Sr2AgPd3Al4 in P-4m2, No. 115 by PET-OMAD-S (machine-learned potential) → volume 20.0 Å³/atom
Al5SeS4 in Immm, No. 71 by DFT-r2SCAN → volume 17.8 Å³/atom
Ta4Nb5 in I4/mmm by DFT-r2SCAN → volume 18.0 Å³/atom
Au4AgGa in Cmmm, No. 65 by MS-PBEl → volume 16.8 Å³/atom